DFT results

Q: What does r2SCAN give for neutral antisite Si on the Co sublattice in NiCoSi$_{4}$ in R$\bar{3}$m (24-atom cell)?
A: The DOS within ~0.4 eV of E$_{F}$ is 0.229 states/eV per atom.

Task: estimate the revPBE result for Hf substituting for Sc in Al$_{2}$GaScN$_{4}$ in Pm (under +3% of biaxial strain in the (010) plane ({11-20} on the underlying hexagonal axes), 1 in 4).
Answer: calculated maximum bandgap in the neighbourhood of the Fermi energy 2.734 eV and calculated E$_{gap}$ (HOMO-LUMO) 0.000 eV

Task: estimate the r²SCAN+rVV10 result for a film with its surfaces parallel to the (10$\bar{1}$0) planes of CuSn (about 11 Å thick, with Al for the outermost Sn).
Answer: calculated E$_{g}$ 0.00 eV

Task: estimate the PBE result for a (110) slab of Nb (14.0 Å film).
Answer: mean nearest-neighbor separation 2.806 angstrom, geometric slab thickness excluding atomic radii 11.49 angstrom and minimum interatomic distance 2.786 angstrom

Q: What does PET-OMat-S (machine-learned potential) give for ordered Hf$_{0.75}$Ti$_{0.25}$Si$_{2}$ in C222?
A: The bulk modulus B$_{0}$ is 132 GPa.

Task: estimate the PET-MAD-S 1.6 (machine-learned potential) result for TiSnS4 in Imma.
Answer: min. optical phonon freq. at Γ (imag. as negative) 58.27 1/cm

Task: estimate the PBE result for a film with its surfaces parallel to the (10$\bar{1}$0) planes of BiMn (about 11 Å thick, with P for the outermost Bi).
Answer: DOS within ~0.2 eV of E$_{F}$ 0.500 states/eV per atom, spin polarisation of the electronic states near the Fermi level -4.75 % and largest local magnetic moment (spin contribution) 3.619 μB

Task: estimate the rigid-ion Morse (force field) result for ZnMgGe$_{2}$O$_{6}$ in Cm.
Answer: Voigt–Reuss–Hill shear modulus 66.74 GPa, VRH Young's modulus 169.7 GPa, highest zone-center phonon frequency of the computed cell 887.5 1/cm and energy relative to the composition-weighted average of MgGeO$_{3}$ and ZnGeO$_{3}$ in their C2/m forms 0.430 meV per atom